Calculated properties

rutile zinc difluoride by r²SCAN -> calculated band gap 4.23 eV; vs experiment: band gap 7.0 eV